DFT results

When the magnesium beryllium selenide Mg₂BeSe₃ in Cc is calculated with MACE-MPA-0 (machine-learned potential), the bulk modulus is 54 GPa. We ran PBEsol on MgPb₂SnSeS₃ in Pm and found that its bulk modulus is 60 GPa. When Sn₄MgSe₂Te₃ in R3m is calculated with MACE-MPA-0 (machine-learned potential), the bulk modulus is 31 GPa. We ran r2SCAN on MgSn₂Bi₂ intermetallic in Cmc2₁ (remark: doubtful: it relaxed to a cell whose proportions differ from the given one's by over 8%) and found that its bulk modulus is 31 GPa. When Cu2C4N2H4IBr in P1 is calculated with rVV10, the bulk modulus is 18 GPa. We ran PBEsol on Cd₂Zn₄Se₄STe in P1 and found that its bulk modulus is 59 GPa. We ran PET-OMAD-S (machine-learned potential) on HgCd₂S₂Se in R3m and found that its bulk modulus is 56 GPa. When Mg₇Se₆Te in R3m is calculated with MACE-MPA-0 (machine-learned potential), the bulk modulus is 48 GPa.